Computed values

Task: estimate the optB88-vdW+U result for MgFeO4 (space group Pnc2).
Answer: net magnetic moment 0.34 μB per atom

Q: What does HSE06 give for W3Ti (space group Fm-3m) (on the lattice of W3Mo)?
A: The mean Fermi velocity is 6.717 10⁵ m/s.

Task: estimate the HSE06 result for SnGe4SSe4 (space group R3m) (-3% uniaxial strain along [0001], other dimensions held).
Answer: calculated band gap 0.54 eV

Task: estimate the r2SCAN result for MnRh (space group Pmma) (remark: doubtful: it relaxed to a cell whose proportions differ from the given one's by over 8%).
Answer: net magnetic moment 0.00 μB per atom